Relaxed structures from a DFT study of these cases:
- Si on Ga's site with added H near the interface of Si3N4 on the polar faces of GaN
- Si on Ga's site near the interface of Si3N4 on the polar faces of GaN

They can include metastable forms and reference structures, such as a clean host or a free molecule. Learned potentials proposed many of the starting structures, and made any amorphous part.

A periodic cell (Ga74H22N146Si51, charge +2), relaxed in r2SCAN:
293
Lattice="11.4786 0 0 -0.4415 11.4701 0 -0.2932 -0.2245 23.9293" pbc="T T T"
H 7.239 10.323 0.023
N 10.156 1.232 0.446
N 0.03 6.627 0.546
N 9.182 4.402 0.685
N 6.988 1.97 0.802
N 3.837 2.714 0.841
N 0.761 3.566 0.836
N 6.128 4.982 0.765
N 2.164 8.857 0.832
N 10.535 9.635 0.79
N 4.302 11.091 0.782
N 1.683 0.43 0.859
N 3.058 5.771 0.868
N 8.304 7.352 0.928
N 5.258 8.076 0.885
N 7.414 10.409 1.014
Ga 8.733 2.502 1.239
Ga 0.399 1.683 1.347
Ga 1.785 7.026 1.348
Ga 10.133 7.837 1.341
Ga 9.228 10.975 1.309
Ga 6.522 0.278 1.44
Ga 3.376 0.902 1.446
Ga 5.687 3.175 1.405
Ga 10.947 4.87 1.41
Ga 4.751 6.26 1.409
Ga 0.838 10.179 1.383
Ga 2.58 4.082 1.462
Ga 7.842 5.555 1.451
Ga 6.991 8.614 1.535
Ga 3.917 9.338 1.483
N 0.351 1.748 3.331
N 8.787 2.511 3.269
N 10.961 4.826 3.336
N 1.695 7.086 3.341
N 10.101 7.845 3.321
N 9.214 10.938 3.308
N 6.523 0.202 3.399
N 3.474 0.951 3.402
N 5.649 3.262 3.373
N 2.565 4.002 3.412
N 7.868 5.543 3.376
N 4.812 6.317 3.389
N 6.991 8.612 3.446
N 3.91 9.365 3.408
N 0.811 10.121 3.376
Ga 7.007 1.999 3.95
Ga 1.681 0.465 3.954
Ga 10.086 1.252 3.964
Ga 3.898 2.736 4.022
Ga 0.799 3.511 3.992
Ga 9.205 4.27 3.978
Ga 6.097 5.028 4.016
Ga 3.023 5.804 3.974
Ga -0.044 6.589 3.984
Ga 8.329 7.329 3.982
Ga 5.225 8.082 4.049
Ga 2.13 8.851 3.995
Ga 10.524 9.647 3.959
Ga 7.434 10.424 3.975
Ga 4.337 11.159 4.048
N 1.69 0.479 5.941
N 10.089 1.249 5.938
N 7.003 1.988 5.935
N 9.21 4.284 5.947
N -0.051 6.559 5.939
N 8.311 7.333 5.931
N 7.421 10.409 5.939
N 3.899 2.746 5.982
N 0.804 3.509 5.961
N 6.109 5.032 5.969
N 3.016 5.806 5.953
N 5.228 8.094 5.997
N 2.147 8.858 5.955
N 10.522 9.646 5.986
N 4.331 11.16 6.002
Ga 10.08 7.801 6.481
Ga 0.872 10.169 6.519
Ga 9.157 10.962 6.511
Ga 6.543 0.215 6.591
Ga 3.446 0.975 6.617
Ga 0.375 1.735 6.615
Ga 8.753 2.503 6.583
Ga 5.668 3.244 6.588
Ga 2.574 4.024 6.594
Ga 10.979 4.781 6.592
Ga 7.87 5.55 6.565
Ga 4.778 6.298 6.594
Ga 1.71 7.08 6.59
Ga 6.998 8.622 6.572
Ga 3.903 9.37 6.607
N 8.761 2.494 8.548
N 5.663 3.239 8.548
N 7.877 5.578 8.525
N 10.086 7.835 8.458
N 7.008 8.625 8.54
N 0.841 10.152 8.545
N 9.176 10.933 8.516
N 6.544 0.194 8.564
N 3.432 0.964 8.584
N 0.38 1.723 8.604
N 2.571 4.02 8.561
N 10.991 4.804 8.568
N 4.779 6.291 8.55
N 1.697 7.094 8.556
N 3.888 9.356 8.556
Ga 10.523 9.642 8.599
Ga 9.2 4.298 9.127
Ga -0.065 6.609 9.142
Ga 8.337 7.358 9.125
Ga 5.23 8.08 9.135
Ga 10.085 1.226 9.204
Ga 6.987 1.982 9.187
Ga 3.893 2.753 9.216
Ga 0.834 3.514 9.241
Ga 6.117 5.019 9.156
Ga 3.007 5.798 9.196
Ga 2.139 8.859 9.229
Ga 7.429 10.402 9.198
Ga 4.313 11.145 9.176
Ga 1.696 0.445 9.286
H 10.68 9.923 10.706
N 9.2 4.345 11.056
N 6.151 5.009 11.111
N 2.976 5.819 11.147
N -0.172 6.77 11.114
N 8.508 7.446 11.09
N 5.278 8.043 11.074
N 4.274 11.097 11.114
N 10.063 1.199 11.153
N 6.993 1.971 11.157
N 3.89 2.766 11.173
N 0.816 3.548 11.242
N 2.153 8.85 11.192
N 7.435 10.405 11.173
N 1.687 0.398 11.274
Ga 6.46 0.175 11.725
Ga 8.772 2.559 11.701
Ga 10.948 4.875 11.665
Ga 7.881 5.614 11.731
Ga 4.787 6.257 11.713
Ga 7.012 8.605 11.716
N 10.524 9.622 11.672
Ga 5.666 3.226 11.785
Ga 1.677 7.081 11.831
Si 10.08 7.858 11.797
Ga 3.963 9.284 11.756
Ga 3.481 0.972 11.867
Ga 0.345 1.714 11.869
Ga 2.6 4.059 11.939
Ga 9.046 11.047 12.018
Ga 1.045 10.118 12.156
H 3.687 1.095 13.441
H 0.214 1.513 13.401
N 8.961 2.936 13.549
N 9.991 7.736 13.514
N 6.11 0.02 13.558
N 10.809 5.181 13.589
N 8.083 5.752 13.639
N 5.011 6.097 13.601
N 6.988 8.258 13.581
N 1.407 7.137 13.739
N 4.073 8.676 13.744
N 2.949 4.279 13.802
N 5.579 3.133 13.868
N 9.033 -0.018 13.972
H -0.009 4.501 14.012
N 1.611 9.811 14.01
H 6.55 3.388 14.091
Si 9.158 4.552 14.092
H 4.274 9.61 14.136
Si 8.381 7.391 14.15
Si 5.497 7.599 14.204
Si -0.192 6.8 14.271
Si 4.554 4.646 14.367
H 0.462 2.639 14.47
Si 2.413 8.319 14.512
H 9.332 10.965 14.541
Si 5.61 1.343 14.609
Si 6.953 11.185 14.643
Si 8.842 1.726 14.742
N 0.556 3.395 15.151
N 7.266 1.381 15.3
Si 2.18 3.9 15.276
Si 0.914 10.595 15.292
N 1.528 0.802 15.514
N 10.683 10.63 15.683
N 3.379 2.734 15.844
N 9.211 4.31 15.752
N 8.495 7.876 15.826
N 4.664 0.454 15.91
N 10.111 1.827 15.917
N 5.711 7.641 15.907
N 6.59 10.167 15.927
N -0.391 6.79 15.999
N 4.711 4.831 16.09
Si 10.628 3.449 16.188
N 2.821 8.025 16.18
Si -0.093 0.793 16.3
Si 3.029 1.176 16.29
H 9.031 5.086 16.377
N 1.954 5.257 16.392
Si 7.052 8.587 16.445
Si 9.809 7.583 16.904
Si 4.394 7.915 16.916
N 1.298 10.011 16.913
Si 5.275 10.859 16.937
Si 4.543 3.34 16.992
H 6.44 2.071 17.087
Si 3.447 5.391 17.209
Si 0.505 5.746 17.16
Si -0.357 10.186 17.316
N 4.257 9.566 17.534
N 11.083 4.208 17.618
Si 2.523 9.154 17.626
N 5.698 2.358 17.729
H 6.817 6.03 17.834
N 2.594 1.349 17.93
N 10.3 8.907 17.943
N -0.136 0.305 18.011
N 9.399 6.423 18.079
N 4.073 6.689 18.108
N 6.856 0.113 18.176
N 3.491 3.997 18.197
N 7.101 8.758 18.151
H 2.065 0.601 18.353
N 0.607 6.749 18.582
H 8.733 2.135 18.693
Si 7.929 5.978 18.797
Si 2.674 2.725 18.944
Si 7.378 10.354 18.887
N 9.656 2.197 19.115
Si 10.068 3.877 19.063
Si 5.911 1.267 19.164
N 8.362 4.415 19.34
N 2.116 8.838 19.347
Si 10.367 0.676 19.429
Si 10.569 6.505 19.372
N 8.984 10.665 19.505
Si 6.508 8.115 19.724
Si 10.11 9.287 19.655
Si 4.284 6.265 19.836
Si 1.608 7.259 19.949
N 4.979 -0.08 19.955
N 1.303 3.019 19.971
N 3.827 2.287 20.114
N 10.938 4.973 20.076
N 5.432 4.89 20.169
N 7.503 6.849 20.246
N 2.568 5.85 20.271
N 9.899 7.759 20.317
N 4.9 7.914 20.276
N 6.645 9.743 20.319
N 6.41 2.462 20.377
Si 7.12 4.029 20.442
N 2.145 0.311 20.509
Si 1.133 4.646 20.619
N -0.025 9.88 20.599
Si 1.722 10.056 20.593
Si 3.779 0.729 20.799
Si 4.902 3.357 20.761
Si 4.784 9.724 20.81
N 10.992 0.926 21.14
Si 1.133 1.588 21.06
H -0.385 10.692 21.117
Si 8.696 7.361 21.474
H 0.166 8.226 21.523
N 0.705 7.361 21.563
N 3.14 9.868 21.684
Si 7.264 10.085 21.92
N 8.365 0.278 22.144
N 7.363 4.298 22.178
N 0.777 4.824 22.326
N 8.21 8.737 22.325
N 4.515 3.633 22.416
N 9.549 6.019 22.365
N 5.535 10.139 22.41
H 7.559 0.825 22.468
N 4.08 0.934 22.476
Si 9.802 1.254 22.497
N 1.675 2.291 22.544
N 10.121 3.028 22.52
H 5.493 6.121 22.565
Si -0.163 6.231 22.648
Si 8.969 4.39 22.836
Si 5.784 4.722 22.941
Si 3.429 2.401 23.048
Si 0.381 3.346 23.042
Si 4.055 10.822 22.96
H 1.928 8.639 23.739
H 10.172 9.394 23.698
H 7.963 7.279 23.845
H 4.996 7.901 23.794

A periodic cell (Ga74H22N146Si51, charge +2), relaxed in r2SCAN:
293
Lattice="11.4786 0 0 -0.4415 11.4701 0 -0.2932 -0.2245 23.9293" pbc="T T T"
H 7.236 10.302 0.024
N 10.158 1.232 0.448
N 0.031 6.629 0.545
N 9.183 4.404 0.689
N 6.993 1.967 0.807
N 3.839 2.714 0.845
N 0.761 3.566 0.841
N 6.13 4.982 0.768
N 2.166 8.857 0.833
N 10.537 9.635 0.785
N 4.304 11.091 0.786
N 1.685 0.434 0.855
N 3.057 5.776 0.873
N 8.302 7.354 0.93
N 5.264 8.078 0.898
N 7.415 10.403 1.013
Ga 8.738 2.501 1.248
Ga 10.133 7.839 1.342
Ga 9.229 10.973 1.308
Ga 6.53 0.273 1.446
Ga 0.4 1.681 1.357
Ga 5.692 3.174 1.407
Ga 10.948 4.876 1.417
Ga 4.753 6.262 1.414
Ga 1.782 7.029 1.359
Ga 0.84 10.181 1.382
Ga 3.374 0.901 1.453
Ga 2.581 4.085 1.462
Ga 7.845 5.559 1.459
Ga 3.917 9.336 1.489
Ga 6.997 8.614 1.557
N 0.352 1.743 3.345
N 8.794 2.508 3.276
N 10.963 4.833 3.343
N 10.102 7.845 3.313
N 9.216 10.938 3.297
N 6.534 0.196 3.406
N 3.474 0.948 3.412
N 5.654 3.263 3.373
N 2.567 4.004 3.412
N 7.873 5.548 3.385
N 4.813 6.317 3.393
N 1.69 7.089 3.353
N 3.909 9.361 3.414
N 0.813 10.121 3.366
N 7 8.613 3.467
Ga 1.679 0.451 3.972
Ga 10.085 1.236 3.98
Ga 7.011 1.997 3.95
Ga 3.9 2.739 4.015
Ga 0.798 3.514 3.988
Ga 9.208 4.269 3.981
Ga 6.101 5.031 4.017
Ga 3.022 5.808 3.975
Ga -0.053 6.601 4.006
Ga 8.347 7.333 4.007
Ga 2.121 8.858 4.01
Ga 10.525 9.646 3.958
Ga 7.455 10.425 4
Ga 4.346 11.153 4.043
Ga 5.229 8.083 4.054
N 7.004 1.987 5.936
N 9.211 4.277 5.949
N 10.52 9.646 5.932
N 1.684 0.457 5.969
N 10.084 1.221 5.958
N 3.901 2.75 5.975
N 0.802 3.519 5.957
N 6.115 5.035 5.97
N 3.016 5.807 5.955
N -0.068 6.581 5.965
N 8.336 7.342 5.96
N 5.228 8.095 6.001
N 2.129 8.868 5.972
N 7.453 10.41 5.967
N 4.346 11.153 5.997
Ga 6.561 0.208 6.584
Ga 3.46 0.969 6.575
Ga 0.365 1.742 6.587
Ga 8.758 2.492 6.578
Ga 5.672 3.246 6.58
Ga 2.573 4.024 6.585
Ga 10.974 4.794 6.588
Ga 7.879 5.556 6.564
Ga 4.779 6.298 6.59
Ga 1.705 7.082 6.591
Ga 10.096 7.872 6.567
Ga 7.004 8.622 6.574
Ga 3.893 9.367 6.599
Ga 0.803 10.137 6.58
Ga 9.212 10.91 6.598
N 8.758 2.493 8.546
N 5.665 3.241 8.545
N 7.877 5.576 8.524
N 4.779 6.286 8.549
N 10.101 7.895 8.527
N 7.003 8.62 8.543
N 6.549 0.192 8.56
N 3.473 0.972 8.555
N 0.376 1.74 8.585
N 2.571 4.015 8.559
N 10.986 4.803 8.567
N 1.698 7.087 8.558
N 3.887 9.351 8.553
N 0.806 10.138 8.583
N 9.216 10.902 8.586
Ga 1.728 0.461 9.089
Ga 9.196 4.296 9.122
Ga 6.12 5.02 9.15
Ga -0.075 6.614 9.133
Ga 8.345 7.358 9.117
Ga 5.23 8.075 9.128
Ga 10.078 1.224 9.191
Ga 6.986 1.979 9.175
Ga 3.899 2.759 9.197
Ga 0.829 3.523 9.229
Ga 3.007 5.796 9.186
Ga 2.134 8.859 9.216
Ga 10.53 9.642 9.234
Ga 7.437 10.399 9.185
Ga 4.329 11.13 9.154
H 0.625 -0.04 10.795
N 6.975 1.962 11.149
N 9.185 4.333 11.053
N 6.135 4.991 11.112
N 2.98 5.792 11.14
N -0.178 6.748 11.109
N 8.482 7.42 11.087
N 5.264 8.035 11.071
N 4.247 11.084 11.101
N 1.491 0.33 11.202
N 10.058 1.21 11.154
N 3.863 2.724 11.168
N 0.806 3.565 11.242
N 2.154 8.812 11.185
N 7.407 10.398 11.165
N 10.505 9.571 11.366
Ga 6.455 0.17 11.722
Ga 8.749 2.551 11.697
Ga 10.925 4.89 11.658
Ga 7.871 5.609 11.727
Ga 4.782 6.25 11.709
Si 10.07 7.876 11.747
Ga 7.002 8.593 11.702
Ga 3.497 0.939 11.842
Ga 5.653 3.213 11.776
Ga 1.672 7.039 11.817
Ga 3.945 9.264 11.756
Ga 0.277 1.813 11.916
Ga 2.595 4.05 11.942
Ga 9.087 10.978 11.911
Ga 0.939 9.953 12.139
H 3.227 0.941 13.361
H 0.268 1.515 13.427
N 8.962 2.933 13.543
N 9.991 7.758 13.481
N 6.086 0.066 13.56
N 10.795 5.183 13.585
N 8.08 5.757 13.637
N 5.008 6.098 13.599
N 6.98 8.265 13.574
N 1.405 7.111 13.728
N 4.06 8.675 13.743
N 2.953 4.276 13.8
N 9.031 -0.031 13.933
N 5.576 3.126 13.877
H -0.016 4.511 14.008
N 1.556 9.771 13.993
H 6.552 3.392 14.067
Si 9.15 4.552 14.092
Si 8.384 7.404 14.133
H 4.253 9.608 14.143
Si 5.494 7.601 14.201
Si -0.205 6.805 14.252
Si 4.553 4.651 14.37
H 0.469 2.642 14.477
Si 2.398 8.298 14.507
H 9.319 10.943 14.506
Si 6.955 11.174 14.618
Si 5.674 1.371 14.664
Si 8.87 1.706 14.721
N 0.558 3.405 15.149
N 7.306 1.371 15.313
Si 2.181 3.906 15.276
Si 0.901 10.584 15.283
N 1.535 0.791 15.509
N 10.677 10.633 15.683
N 3.378 2.737 15.841
N 9.207 4.307 15.751
N 8.496 7.883 15.813
N 4.677 0.474 15.911
N 10.127 1.826 15.902
N 5.709 7.641 15.902
N 6.584 10.167 15.911
N -0.395 6.796 15.985
N 4.708 4.835 16.091
Si 10.627 3.452 16.184
N 2.817 8.021 16.174
Si -0.087 0.791 16.301
Si 3.031 1.179 16.288
H 9.034 5.088 16.374
N 1.954 5.262 16.388
Si 7.052 8.589 16.436
Si 9.806 7.586 16.895
Si 4.392 7.916 16.911
N 1.294 10.005 16.904
Si 5.279 10.859 16.933
Si 4.541 3.345 16.994
H 6.462 2.099 17.108
Si 3.442 5.395 17.211
Si 0.501 5.752 17.151
Si -0.36 10.186 17.315
N 4.252 9.569 17.52
N 11.082 4.212 17.612
Si 2.519 9.152 17.623
N 5.701 2.371 17.731
H 6.815 6.03 17.828
N 2.595 1.35 17.927
N 10.295 8.908 17.939
N -0.133 0.306 18.01
N 9.397 6.424 18.07
N 4.071 6.694 18.106
N 7.098 8.763 18.143
N 6.852 0.115 18.172
N 3.485 3.998 18.195
H 2.072 0.6 18.354
N 0.605 6.753 18.574
H 8.722 2.138 18.722
Si 7.928 5.979 18.791
Si 2.674 2.725 18.946
Si 7.377 10.358 18.884
N 9.659 2.2 19.11
Si 10.067 3.88 19.059
Si 5.906 1.27 19.166
N 8.361 4.417 19.336
N 2.114 8.841 19.342
Si 10.369 0.679 19.43
Si 10.568 6.507 19.365
N 8.984 10.668 19.5
Si 6.508 8.117 19.72
Si 10.107 9.288 19.652
Si 4.283 6.268 19.837
Si 1.605 7.26 19.946
N 4.978 -0.08 19.952
N 1.304 3.019 19.972
N 3.833 2.285 20.109
N 10.938 4.976 20.071
N 5.43 4.891 20.167
N 7.502 6.85 20.24
N 2.566 5.852 20.267
N 9.897 7.759 20.312
N 4.9 7.917 20.272
N 6.646 9.745 20.316
N 6.412 2.464 20.378
Si 7.121 4.032 20.443
N 2.145 0.313 20.508
Si 1.131 4.647 20.619
N -0.026 9.881 20.595
Si 1.721 10.057 20.593
Si 3.779 0.728 20.802
Si 4.903 3.357 20.764
Si 4.784 9.725 20.811
N 10.992 0.927 21.14
Si 1.133 1.589 21.063
H -0.386 10.694 21.113
Si 8.696 7.36 21.472
H 0.163 8.226 21.519
N 0.704 7.361 21.558
N 3.14 9.87 21.682
Si 7.265 10.086 21.92
N 8.367 0.277 22.146
N 7.364 4.301 22.179
N 0.776 4.824 22.325
N 8.209 8.737 22.32
N 4.517 3.632 22.418
N 9.549 6.019 22.363
N 5.534 10.14 22.407
H 7.562 0.818 22.487
N 4.081 0.934 22.476
Si 9.803 1.254 22.503
N 1.677 2.294 22.545
N 10.121 3.029 22.522
H 5.491 6.119 22.566
Si -0.162 6.232 22.65
Si 8.97 4.391 22.84
Si 5.785 4.722 22.947
Si 0.381 3.347 23.046
Si 4.055 10.822 22.964
Si 3.43 2.401 23.052
H 1.932 8.632 23.74
H 10.175 9.395 23.693
H 7.953 7.283 23.848
H 5.01 7.906 23.807

A periodic cell (Ga74H22N146Si51), relaxed in r2SCAN:
293
Lattice="11.4786 0 0 -0.4415 11.4701 0 -0.2932 -0.2245 23.9293" pbc="T T T"
H 7.223 10.304 0.011
N 10.16 1.229 0.429
N 0.032 6.628 0.533
N 9.18 4.403 0.675
N 1.685 0.429 0.823
N 6.988 1.963 0.782
N 3.836 2.712 0.835
N 0.76 3.564 0.83
N 6.129 4.978 0.759
N 2.166 8.853 0.818
N 10.536 9.633 0.768
N 4.3 11.089 0.777
N 3.056 5.773 0.852
N 8.299 7.354 0.915
N 5.259 8.075 0.882
N 7.411 10.403 0.998
Ga 8.733 2.495 1.244
Ga 0.401 1.673 1.349
Ga 10.132 7.838 1.337
Ga 9.228 10.97 1.301
Ga 6.527 0.274 1.445
Ga 3.368 0.898 1.45
Ga 5.69 3.168 1.405
Ga 10.946 4.872 1.413
Ga 4.749 6.259 1.411
Ga 1.783 7.026 1.356
Ga 0.84 10.18 1.372
Ga 2.581 4.085 1.46
Ga 7.843 5.558 1.452
Ga 6.992 8.613 1.545
Ga 3.913 9.335 1.486
N 0.353 1.733 3.325
N 8.791 2.501 3.257
N 10.962 4.825 3.332
N 1.69 7.084 3.341
N 10.101 7.842 3.3
N 0.814 10.117 3.346
N 9.214 10.935 3.28
N 6.528 0.193 3.396
N 3.47 0.943 3.398
N 5.651 3.256 3.363
N 2.568 3.999 3.401
N 7.868 5.543 3.369
N 4.811 6.312 3.382
N 6.993 8.611 3.449
N 3.904 9.359 3.405
Ga 1.678 0.443 3.979
Ga 10.086 1.233 3.977
Ga 7.01 1.992 3.954
Ga 3.898 2.728 4.021
Ga 0.8 3.501 3.985
Ga 9.203 4.261 3.971
Ga 6.098 5.024 4.016
Ga 3.02 5.802 3.979
Ga -0.054 6.595 3.999
Ga 8.339 7.33 3.994
Ga 2.117 8.855 4.013
Ga 10.527 9.648 3.954
Ga 7.453 10.423 3.996
Ga 4.339 11.152 4.05
Ga 5.224 8.08 4.052
N 10.088 1.218 5.944
N 7.003 1.981 5.926
N 0.81 3.498 5.944
N 9.204 4.266 5.928
N 8.323 7.335 5.936
N 10.526 9.649 5.917
N 1.685 0.445 5.955
N 3.9 2.734 5.975
N 6.113 5.026 5.965
N 3.017 5.798 5.951
N -0.071 6.57 5.954
N 5.221 8.091 5.991
N 2.125 8.862 5.971
N 7.449 10.406 5.953
N 4.337 11.15 5.997
Ga 10.082 7.877 6.535
Ga 6.555 0.203 6.589
Ga 3.44 0.957 6.616
Ga 0.375 1.719 6.611
Ga 8.758 2.482 6.579
Ga 5.671 3.234 6.587
Ga 2.576 4.012 6.591
Ga 10.972 4.766 6.558
Ga 7.882 5.55 6.559
Ga 4.781 6.295 6.593
Ga 1.706 7.075 6.587
Ga 6.998 8.62 6.569
Ga 3.887 9.364 6.608
Ga 0.805 10.141 6.614
Ga 9.211 10.909 6.595
N 8.757 2.486 8.542
N 5.667 3.232 8.547
N 10.983 4.763 8.531
N 7.885 5.572 8.517
N 10.073 7.901 8.481
N 6.994 8.622 8.531
N 6.543 0.189 8.557
N 3.439 0.956 8.581
N 0.387 1.716 8.592
N 2.582 4.008 8.561
N 4.782 6.286 8.551
N 1.68 7.063 8.567
N 3.881 9.343 8.562
N 0.814 10.127 8.608
N 9.214 10.9 8.567
Ga -0.132 6.58 8.996
Ga 9.199 4.281 9.119
Ga 6.129 5.011 9.142
Ga 8.333 7.363 9.106
Ga 5.231 8.079 9.135
Ga 10.091 1.215 9.193
Ga 6.993 1.971 9.188
Ga 3.903 2.735 9.215
Ga 0.841 3.495 9.226
Ga 3.011 5.785 9.186
Ga 2.13 8.838 9.23
Ga 10.531 9.647 9.243
Ga 7.442 10.402 9.182
Ga 4.317 11.136 9.166
Ga 1.699 0.431 9.288
N -0.308 6.792 11.023
H 0.52 7.39 10.952
N 10.079 1.218 11.143
N 9.247 4.357 11.054
N 6.205 4.984 11.1
N 3.081 5.739 11.15
N 8.444 7.438 11.089
N 5.271 8.041 11.082
N 4.286 11.093 11.116
N 7.018 1.964 11.163
N 3.927 2.732 11.186
N 0.855 3.538 11.233
N 2.159 8.765 11.225
N 7.434 10.404 11.155
N 1.71 0.393 11.304
N 10.501 9.575 11.328
Ga 6.49 0.164 11.719
Ga 8.799 2.558 11.7
Ga 11.004 4.861 11.653
Ga 7.916 5.615 11.715
Ga 4.892 6.234 11.7
Si 9.989 7.95 11.748
Ga 6.994 8.626 11.716
Ga 5.701 3.22 11.791
Ga 3.968 9.302 11.758
Ga 3.5 0.947 11.861
Ga 0.353 1.702 11.866
Ga 2.633 3.993 11.939
Ga 9.123 10.99 11.908
Ga 2.077 7.019 12.061
Ga 0.933 10.067 12.068
H 0.186 1.601 13.407
N 6.094 -0.059 13.541
H 3.982 1.205 13.528
N 9.985 7.78 13.48
N 8.958 2.957 13.553
N 10.816 5.215 13.572
N 8.09 5.776 13.635
N 5.001 6.115 13.606
N 6.973 8.271 13.591
N 5.584 3.177 13.847
N 2.949 4.286 13.806
N 1.437 7.127 13.814
N 4.059 8.68 13.781
N 9.003 0.016 13.982
H -0.002 4.543 14.011
N 1.577 9.798 14.021
H 6.55 3.393 14.111
Si 9.156 4.57 14.082
Si 8.378 7.416 14.137
H 4.276 9.63 14.13
Si -0.207 6.831 14.248
Si 5.489 7.612 14.216
H 0.44 2.669 14.444
Si 4.565 4.646 14.355
Si 5.469 1.292 14.503
H 9.303 10.988 14.519
Si 2.405 8.366 14.574
Si 6.932 11.207 14.639
Si 8.796 1.728 14.727
N 0.546 3.412 15.146
N 7.193 1.399 15.247
Si 2.177 3.9 15.274
Si 0.896 10.606 15.289
N 1.505 0.815 15.511
N 9.216 4.345 15.745
N 10.672 10.634 15.699
N 3.366 2.725 15.845
N 8.496 7.897 15.82
N 4.622 0.416 15.915
N 10.078 1.843 15.921
N 5.706 7.645 15.923
N 6.576 10.179 15.931
N -0.394 6.814 15.986
N 4.709 4.826 16.085
Si 10.614 3.459 16.175
N 2.814 8.036 16.229
Si -0.124 0.805 16.289
Si 3.01 1.165 16.294
H 9.057 5.131 16.361
N 1.956 5.258 16.396
Si 7.048 8.604 16.437
Si 9.808 7.605 16.896
Si 4.398 7.922 16.943
N 1.304 10.045 16.931
Si 5.262 10.863 16.93
H 6.397 2.029 17.033
Si 4.539 3.33 16.976
Si 0.502 5.758 17.146
Si 3.454 5.387 17.207
Si -0.353 10.207 17.326
N 11.074 4.219 17.607
Si 2.524 9.175 17.64
N 4.264 9.567 17.567
N 5.69 2.34 17.708
H 6.814 6.042 17.824
N 2.58 1.352 17.935
N 10.308 8.919 17.948
N -0.149 0.325 18.013
N 9.397 6.441 18.069
N 4.083 6.679 18.115
N 7.107 8.762 18.149
N 6.86 0.117 18.172
N 3.497 3.992 18.192
H 2.039 0.612 18.355
N 0.606 6.754 18.575
H 8.735 2.143 18.668
Si 7.928 5.99 18.784
Si 2.669 2.729 18.94
Si 7.377 10.359 18.881
Si 5.918 1.27 19.148
N 9.643 2.208 19.121
Si 10.063 3.886 19.052
N 8.357 4.426 19.326
Si 10.36 0.688 19.429
Si 10.568 6.513 19.362
N 2.111 8.843 19.354
N 8.981 10.671 19.507
Si 6.507 8.121 19.72
Si 10.109 9.295 19.656
Si 4.283 6.267 19.838
N 4.978 -0.068 19.948
Si 1.605 7.26 19.946
N 1.291 3.024 19.96
N 3.809 2.298 20.123
N 10.931 4.981 20.067
N 5.43 4.894 20.166
N 7.501 6.853 20.239
N 2.564 5.851 20.267
N 9.898 7.764 20.312
N 4.9 7.917 20.276
N 6.64 9.75 20.312
N 6.403 2.472 20.359
Si 7.116 4.037 20.432
N 2.143 0.313 20.51
Si 1.123 4.647 20.613
N -0.029 9.885 20.608
Si 1.719 10.059 20.6
Si 3.777 0.737 20.796
Si 4.898 3.36 20.756
Si 4.783 9.735 20.805
N 10.99 0.932 21.133
Si 1.13 1.594 21.055
H -0.387 10.704 21.117
Si 8.695 7.364 21.468
H 0.166 8.227 21.519
N 0.704 7.361 21.555
N 3.141 9.873 21.681
Si 7.262 10.094 21.914
N 8.362 0.284 22.137
N 7.364 4.299 22.167
N 0.771 4.825 22.317
N 8.207 8.743 22.308
N 4.518 3.633 22.411
N 9.546 6.021 22.354
N 5.532 10.147 22.4
H 7.564 0.819 22.501
N 4.081 0.937 22.47
Si 9.803 1.255 22.501
N 1.677 2.3 22.532
N 10.121 3.032 22.51
H 5.498 6.115 22.557
Si -0.164 6.233 22.648
Si 8.969 4.391 22.833
Si 5.787 4.718 22.942
Si 3.429 2.402 23.046
Si 0.379 3.348 23.041
Si 4.053 10.826 22.962
H 1.934 8.626 23.726
H 10.174 9.392 23.676
H 7.95 7.279 23.834
H 4.999 7.901 23.792
